[HSE06 ΔSCF] 1.5% biaxially compressed SiO2/Si(001), Si atom (bonded to 1 O at 1.65 Å and 3 Si at 2.35 to 2.54 Å; 1.4 Å from the defect's centre; 0.9 Å into the Si from the interface) at an O vacancy (charge 0; 0.4 Å into the Si from the interface) in a stack (remark: atoms' shifts narrowly missed their lab check; one small model of the interface; the frozen core made Si's shifts 12% too large in test molecules): core-level Si 2p binding-energy shift (relative to the same atom without the defect) = -0.55 eV